HISS+SOC run on SrMgPd2Ga(100) surface (I-4m2), 4.2 Å film finished: work function = 3.1 eV
MS1 run on PtCu2, film with its surfaces parallel to the (001) planes, about 11 Å thick finished: work function = 5.3 eV
hybrid DFT (HSE06) run on Sc4IrBi2(101) surface (I4/mcm), 12.3 Å film finished: work function = 3.6 eV
PBEsol+SOC run on EuCd2Sb2 (P-3m1), (0001) surface, 22.3 Å film finished: work function = 3.7 eV
hybrid DFT (HSE06) run on Ti5Ni7(10-10) surface (P-3m1), 12.4 Å film finished: work function = 4.0 eV
DFT (PBEsol) run on SrIrGaO6 (P312), (11-20) surface, 7.7 Å film finished: work function = 5.9 eV
hybrid DFT (HSE06) run on TaPt8(110) surface (I4/mmm), 17.7 Å film finished: work function = 5.4 eV
hybrid DFT (HSE06) run on L21 MgNi2Sb(110) surface, 4.3 Å film finished: work function = 3.7 eV
hybrid DFT (HSE06) run on Mg2Pd5Al(100) surface (Pbam), 8.1 Å film finished: work function = 4.1 eV
BLYP run on InSb2Se, neutral In vacancy in a sheet, 36-atom cell (remark: doubtful) finished: work function = 5.0 eV
r2SCAN+D3(BJ)-ATM run on Zr2TiCu(110) surface (P4/mmm), 6.5 Å film finished: work function = 3.8 eV
DFT (r2SCAN) run on AgZn4(110) surface (C2/m), 10.5 Å film finished: work function = 4.3 eV
HISS run on Ir2CuO6(100) surface (P42/mnm), 4.5 Å film finished: work function = 7.4 eV
HISS run on LaPt, film with its surfaces parallel to the (110) planes, about 13 Å thick, with Sc for the outermost La finished: work function = 3.9 eV
DFT-LDA run on Ba2CuZn(110) surface (Amm2), 9.8 Å film finished: work function = 1.2 eV
hybrid DFT (HSE06) run on Rh5Zn4Si (P4/mmm), (110) surface, 6.2 Å film finished: work function = 4.8 eV
hybrid DFT (HSE06) run on In2CoNiSb2(11-20) surface (R3m), 6.5 Å film finished: work function = 4.5 eV
DFT (PBEsol) run on Fe2Ir3(10-11) surface (R-3m), 4.6 Å film finished: work function = 5.0 eV
vdW-DF-C09 run on ScZn2(10-10) surface (P63/mmc), 13.5 Å film finished: work function = 2.6 eV
hybrid DFT (HSE06) run on TaPt, film with its surfaces parallel to the (110) planes, about 9 Å thick ({11-22} on the underlying hexagonal axes), with Pd for the outermost Pt finished: work function = 4.3 eV
r2SCAN+SOC run on TiTa5W6 (Immm), (001) surface, 6.8 Å film finished: work function = 4.9 eV
DFT (PBEsol) run on Hf3Au5 (P4/mmm), (110) surface, 4.9 Å film finished: work function = 4.4 eV
DFT (r2SCAN) run on SrPt2GaAl(100) surface (I-4m2), 10.5 Å film finished: work function = 3.7 eV
BEEF-vdW run on ScHfIr2(100) surface (I4/mmm), 6.6 Å film finished: work function = 4.4 eV